Na3AlAs2 in No. 72, temperature: 300 by HSE06 => lattice thermal conductivity along the most conductive direction at 300 K from the Boltzmann transport equation with HSE06 1.32 W/mK, average lattice thermal conductivity without isotope scattering at 300 K from the Boltzmann transport equation using HSE06 1.08 W/mK, relative weight of the four-phonon channel in the scattering of phonons that carry heat, from HSE06-based Boltzmann transport at 300 K 21.0 %, mean free path above which phonons carry half of the heat at 300 K (Boltzmann transport, HSE06) 3.5 nm, aa component of the lattice thermal conductivity tensor at 300 K (phonon Boltzmann equation, DFT-HSE06) 0.98 W/mK, κph,b (300 K, HSE06 BTE) 0.95 W/mK
Ge2Te3 in No. 162, temperature: 300 by HSE06+D3 (remark: without scattering by electrons) => lattice thermal conductivity along the most conductive direction at 300 K from the Boltzmann transport equation with HSE06 2.13 W/mK, average lattice thermal conductivity without isotope scattering at 300 K from the Boltzmann transport equation using HSE06 1.96 W/mK, aa component of the lattice thermal conductivity tensor at 300 K (phonon Boltzmann equation, DFT-HSE06) 2.13 W/mK, κph,b (300 K, HSE06 BTE) 2.13 W/mK, BTE-predicted c-direction phonon thermal conductivity κph at 300 K in HSE06 1.55 W/mK
Na2ZnPtO4 in No. 13, temperature: 300 by HSE06 => lattice thermal conductivity along the most conductive direction at 300 K from the Boltzmann transport equation with HSE06 9.28 W/mK, average lattice thermal conductivity without isotope scattering at 300 K from the Boltzmann transport equation using HSE06 6.38 W/mK, relative weight of the four-phonon channel in the scattering of phonons that carry heat, from HSE06-based Boltzmann transport at 300 K 7.4 %, mean free path above which phonons carry half of the heat at 300 K (Boltzmann transport, HSE06) 28.7 nm, aa component of the lattice thermal conductivity tensor at 300 K (phonon Boltzmann equation, DFT-HSE06) 4.83 W/mK, κph,b (300 K, HSE06 BTE) 5.54 W/mK
Hg2ZnSe3 in No. 44, temperature: 300 by HSE06 (remark: k-mesh untested) => lattice thermal conductivity along the most conductive direction at 300 K from the Boltzmann transport equation with HSE06 1.66 W/mK, average lattice thermal conductivity without isotope scattering at 300 K from the Boltzmann transport equation using HSE06 1.31 W/mK, aa component of the lattice thermal conductivity tensor at 300 K (phonon Boltzmann equation, DFT-HSE06) 1.66 W/mK, κph,b (300 K, HSE06 BTE) 1.07 W/mK, BTE-predicted c-direction phonon thermal conductivity κph at 300 K in HSE06 1.19 W/mK
Tb3AlS6 in No. 36, temperature: 300 by HSE06 => lattice thermal conductivity along the most conductive direction at 300 K from the Boltzmann transport equation with HSE06 3.53 W/mK, average lattice thermal conductivity without isotope scattering at 300 K from the Boltzmann transport equation using HSE06 3.06 W/mK, relative weight of the four-phonon channel in the scattering of phonons that carry heat, from HSE06-based Boltzmann transport at 300 K 5.3 %, mean free path above which phonons carry half of the heat at 300 K (Boltzmann transport, HSE06) 65.4 nm, aa component of the lattice thermal conductivity tensor at 300 K (phonon Boltzmann equation, DFT-HSE06) 3.24 W/mK, κph,b (300 K, HSE06 BTE) 2.38 W/mK
Cu2Ga2Se3S in No. 5 by HSE06 => lattice thermal conductivity along the most conductive direction at 300 K from the Boltzmann transport equation with HSE06 6.60 W/mK
Zn3V2O8 (zinc orthovanadate) in No. 64 by HSE06 => lattice thermal conductivity along the most conductive direction at 300 K from the Boltzmann transport equation with HSE06 2.82 W/mK
TiV(PO4)2 in C2/m, temperature: 300 by HSE06 (remark: without scattering by spins, k-mesh untested) => lattice thermal conductivity along the most conductive direction at 300 K from the Boltzmann transport equation with HSE06 19.92 W/mK, average lattice thermal conductivity without isotope scattering at 300 K from the Boltzmann transport equation using HSE06 16.78 W/mK, aa component of the lattice thermal conductivity tensor at 300 K (phonon Boltzmann equation, DFT-HSE06) 16.25 W/mK, κph,b (300 K, HSE06 BTE) 19.92 W/mK, BTE-predicted c-direction phonon thermal conductivity κph at 300 K in HSE06 13.93 W/mK